- CaLaPdCu (F-43m), Sr substituting for La, 1 in 8: GGA-PBEsol density of states within about 0.4 eV of the Fermi level 0.621 states/eV per atom
- Ga$_{2}$CuSc$_{2}$ (C2/m), Cu$_{\mathrm{Sc}}^{0}$ center (10-fold site), 30-atom supercell: HSEsol density of states within about 0.4 eV of the Fermi level 0.399 states/eV per atom
- Si7C5Ge2 (I-4m2): MN12-L density of states within about 0.4 eV of the Fermi level 0.158 states/eV per atom
- In$_{3}$MgBa (I4mm): r²SCAN density of states within about 0.4 eV of the Fermi level 0.329 states/eV per atom
- YPdGe2 (P21/m), Zr substituting for Y, 1 in 8: HSE density of states within about 0.4 eV of the Fermi level 0.270 states/eV per atom
- Co$_{8}$MoW$_{2}$Nb (P-4m2): r2SCAN+rVV10 density of states within about 0.4 eV of the Fermi level 1.030 states/eV per atom, spin polarisation near the Fermi level -22.73 %, largest spin moment on one atom 1.889 μB
- ordered BaCu$_{2}$As$_{0.5}$Sb$_{1.5}$ (C222), Pb$_{\mathrm{Sb}}$ center (4-fold site), 1 in every 9 substituted: r²SCAN density of states within about 0.4 eV of the Fermi level 0.331 states/eV per atom
- CoTaSi (Pnma), V$_{\mathrm{Ta}}^{0}$ center, 24-atom supercell: MS0 density of states within about 0.4 eV of the Fermi level 0.557 states/eV per atom
- Nb$_{5}$ZrN$_{6}$ (R32), Nb$_{\mathrm{Zr}}^{0}$ center, 48-atom supercell: GGA-PBEsol density of states within about 0.4 eV of the Fermi level 0.279 states/eV per atom
- ZnFe$_{2}$MnN (P4/mmm), Ni$_{\mathrm{Fe}}$ center, 1 in every 12 substituted: r²SCAN density of states within about 0.4 eV of the Fermi level 0.497 states/eV per atom, spin polarisation near the Fermi level -61.15 %, net spin moment of the cell 46.81 μB, largest spin moment on one atom 3.227 μB
- Al$_{2}$AuPtCa (P4/nmm), Ca$_{\mathrm{Au}}^{0}$ center, 30-atom supercell: HSEsol density of states within about 0.4 eV of the Fermi level 0.422 states/eV per atom
- TiAlV2C4 (P-1), neutral Al vacancy, 32-atom cell: r2SCAN+rVV10 density of states within about 0.4 eV of the Fermi level 0.279 states/eV per atom
- ordered Ga$_{0.75}$Al$_{0.25}$P$_{0.5}$Sb$_{0.5}$ (P3m1): mBEEF density of states within about 0.4 eV of the Fermi level 0.040 states/eV per atom
- Ni$_{4}$FeZr (F-43m), Cu$_{\mathrm{Ni}}$ center, 1 in every 16 substituted: r²SCAN density of states within about 0.4 eV of the Fermi level 0.831 states/eV per atom, spin polarisation near the Fermi level -52.19 %, net spin moment of the cell 15.86 μB, largest spin moment on one atom 3.167 μB
- NiPtY$_{2}$C (P4/mmm): r²SCAN density of states within about 0.4 eV of the Fermi level 0.463 states/eV per atom
- Zr$_{3}$Hf$_{2}$C$_{2}$N$_{3}$ (R3m), F$_{\mathrm{C}}$ center (next to 3 Hf and 3 Zr), 1 in every 8 substituted: vdW-DF-cx density of states within about 0.4 eV of the Fermi level 0.285 states/eV per atom